First-principles data

* tetragonal Li<sub>4</sub>WO<sub>5</sub> in I4: HSE06 Voigt–Reuss–Hill shear modulus 52.41 GPa, Hill-averaged Young's modulus 123.5 GPa, C<sub>11</sub> 92.05 GPa, C<sub>12</sub> 26.93 GPa, C<sub>13</sub> 61.44 GPa, C<sub>33</sub> 134.9 GPa
* K2NiF4-type Sr<sub>2</sub>MoO<sub>4</sub>: r2SCAN a 3.901 Å, lattice constant c 12.95 Å, ρ<sub>calc</sub> 5.651 g/cc, mean NN distance 2.135 Å [expt.: a = 3.92, c = 12.84 Å (K2MgF4 type)]
* Y2TeS in R3m: HSE06 frequency of the lowest Γ-point optical mode (negative values denote imaginary frequencies) 125.7 cm-1
* trigonal In<sub>3</sub>BN<sub>2</sub>P<sub>2</sub> in P3m1, (0001) in-plane biaxial strain of -2.4%: PET-OMAD-S (machine-learned potential) strain energy per atom 11.13 meV atom⁻¹, avg. in-plane stress (+ = tension) -4.533 GPa